tetragonal FeNiSe2 [P-4m2]
functional: LDA+SOC
remark: not the ground state
magnetic moment per atom: 0.36 Bohr magnetons per atom

rhombohedral ordered GaP0.8Sb0.2 [R3m]
functional: PBEsol
C44: 39.02 GPa
Poisson's ratio (Voigt–Reuss–Hill average): 0.259
empirically estimated Vickers hardness: 6.367 GPa
speed of sound (longitudinal, polycrystalline): 5.334 km s⁻¹
S-wave velocity of the polycrystalline material: 3.043 km s⁻¹
θD^el: 361.1 K